1. MnGeF$_{6}$ (P$\bar{1}$): HSE06 formation energy -2.74 eV per atom